Computed values

When CH3Cl adsorbed on the (110) facet of tetragonal-phase MoSi2 terminated by molybdenum and silicon is calculated with rev-vdW-DF2, the shortest bond from adsorbate Cl to surface Mo is 2.61 Å, the C-H bond length within the adsorbate is 1.09 Å and the C-Cl bond length within the adsorbate is 1.82 Å.